Simulation summary

| Formula | Symmetry | Method | Result |
|---|---|---|---|
| InGeF3 | P2_1/m | r²SCAN+rVV10 | calculated minimum direct band gap 3.18 eV |
| BaCaZnSn | F-43m | r²SCAN | K/G 1.51; longitudinal acoustic velocity 3.55 km/s; transverse sound velocity 2.11 km/s; average elastic wave velocity vm 2.33 km/s; Debye temperature 219 K; minimum phonon thermal conductivity 0.43 W m⁻¹ K⁻¹ |